First-principles data

Ca₄MnF₁₀(0001) (R-3m, no. 166) (terminated by F over Ca, F, F, Ca, F and F, from the bulk band edges) was studied in HSE06 hybrid DFT, where its ionization energy equals 7.22 eV. Within HSE06 hybrid DFT, InAsO₄·H₂O(010) (P-1, no. 2) (terminated by O over H, from the bulk band edges) is found to have an ionization energy of 8.28 eV.